First-principles data

1. Zr4H7O (P-43m), Nb substituting for Zr, 1 in 8: DFT-PBEsol (remark: doubtful: it includes the strain energy of another functional's geometry) energy of substitution 1.55 eV
2. LaPt3Si (Pmm2), Ge substituting for Si, 1 in 6: r2SCAN+D3(BJ) (remark: doubtful: it includes the strain energy of another functional's geometry) energy of substitution 0.83 eV
3. Ge3N4 (P31c), C substituting for N (site 4 of 4), 1 in 16: DFT-PBE (remark: doubtful: it includes the strain energy of another functional's geometry) energy of substitution 2.78 eV
4. 4H hexagonal Ag, point defect In_Ag (site 1 of 2), 1 in 36: DFT-PBE (remark: doubtful: it includes the strain energy of another functional's geometry) energy of substitution -0.42 eV
5. GeBi₂Te₄ (R3̄m, #166), point defect Sb_Bi, 1 in 8: PET-OMat-S (machine-learned potential) (remark: doubtful: it includes the strain energy of another functional's geometry) energy of substitution 0.21 eV
6. BiSb₅Te₆ (P3m1, #156), point defect Pb_Sb (site 3 of 5), 1 in 15: DFT (LDA) (remark: doubtful: it includes the strain energy of another functional's geometry) energy of substitution -0.24 eV
7. SiGe7 (Cmm2), Al substituting for Ge (site 4 of 4), under -1% of biaxial strain in the (110) plane, 1 in 28: PET-OMat-S (machine-learned potential) energy of substitution 0.28 eV
8. SnSi₅C₆ (P3m1, #156), point defect B_Si (site 1 of 5), 1 in 15: DFT-PBE energy of substitution 1.92 eV
9. HfSiC₂ (R3m, #160), point defect As_C (next to 1 Hf and 3 Si), 1 in 14: DFT-PBE (remark: doubtful: it includes the strain energy of another functional's geometry) energy of substitution -0.44 eV
10. KSbSe2 (P2/c), Bi substituting for Se (site 2 of 2), 1 in 16: DFT-PBE energy of substitution 2.08 eV
11. TaMoSe₃Te (P3m1, #156), point defect Nb_Mo, 1 in 4: rVV10 energy of substitution -0.52 eV
12. MgNi₄S₈ (R3̄m, #166), point defect Cu_Ni (site 2 of 2), 1 in 8: DFT-r2SCAN (remark: doubtful: it includes the strain energy of another functional's geometry) energy of substitution 0.65 eV
13. CaMnAsBi (I4̄m2, #119), point defect Ni_Mn, under +3% of biaxial strain in the (001) plane (on the ordered crystal's own axes), 1 in 10: DFT-PBE energy of substitution 0.18 eV
14. ordered Sn₀.₂Ge₀.₄Si₀.₄ (Cm, #8), point defect P_Si (site 3 of 4), 1 in 12: DFT-r2SCAN (remark: doubtful) energy of substitution 0.36 eV
15. beta-GaSe (P63/mmc), Zn substituting for Ga, under -0.8% of biaxial strain in the (0001) plane, 1 in 16: PBE+D3(BJ) energy of substitution 0.74 eV
16. TaNb2WRu2 (P4mm), V substituting for Ta, 1 in 4: DFT-r2SCAN energy of substitution 0.31 eV
17. HgZnC2O6 (R-3), Ag substituting for Hg, 1 in 4: DFT-PBE energy of substitution 0.70 eV
18. TaMo₃S₆Se₂ (Pm, #6), point defect N_S (site 2 of 6), 1 in 12: PBE+D3(BJ) energy of substitution 1.51 eV
19. Al₂Ga₂SiO₈ (C2/m, #12), point defect Ge_Ga, 1 in 4: PET-MAD-S 1.6 (machine-learned potential) energy of substitution 2.52 eV
20. In₆P₅As (P1, #1), point defect Se_P (site 4 of 5), 1 in 10: DFT-PBE (remark: doubtful) energy of substitution -0.09 eV
21. Y₆ScInN₈ (C2/m, #12), point defect Ba_Y (site 2 of 3), 1 in 12: DFT-PBE energy of substitution 5.47 eV
22. tetragonal WSi2 (I4/mmm), Al substituting for Si, 1 in 18: MACE-MPA-0 (machine-learned potential) energy of substitution 0.27 eV
23. 2H-Si₀.₅Ge₀.₅, point defect Sb_Ge, 1 in 18: DFT-r2SCAN (remark: doubtful: it includes the strain energy of another functional's geometry) energy of substitution 1.20 eV
24. VCoSi (F4̄3m, #216), point defect As_Si, 1 in 8: DFT-r2SCAN (remark: doubtful: it includes the strain energy of another functional's geometry) energy of substitution 0.43 eV
25. ordered In₀.₅Ga₁.₅O₃ (Cm, #8), point defect F_O (site 6 of 6), 1 in 18: SevenNet-l3i5 (machine-learned potential) energy of substitution -0.20 eV
26. Cu2ZnSnS4 (I-4), Sb substituting for Sn, 1 in 4: RPBE (remark: doubtful: it includes the strain energy of another functional's geometry) energy of substitution 1.11 eV
27. LiC (Immm, #71), point defect Ca_Li, under -1% of biaxial strain in the (001) plane, 1 in 32: DFT-PBE energy of substitution 1.04 eV
28. ordered Sn₀.₁₂₅Ge₀.₇₅Si₀.₁₂₅ (P3m1, #156), point defect Sb_Sn, 1 in 4: DFT (LDA) (remark: doubtful: it includes the strain energy of another functional's geometry) energy of substitution 0.46 eV
29. AlB₂P₃ (Cmc2₁, #36), point defect Hg_Al, 1 in 12: DFT-PBE energy of substitution 2.47 eV
30. BaGa₂ (P4/nmm, #129), point defect Cd_Ga (site 2 of 2), 1 in 16: DFT-PBE (remark: doubtful: it includes the strain energy of another functional's geometry) energy of substitution 0.45 eV
31. CaMgZn₄As₄ (P2/m, #10), point defect Na_Ca, 1 in 4: DFT-PBE (remark: doubtful: it includes the strain energy of another functional's geometry) energy of substitution 1.59 eV
32. In3GaGeTe5 (C2), As substituting for Te (site 5 of 5), 1 in 15: DFT-PBEsol energy of substitution 0.43 eV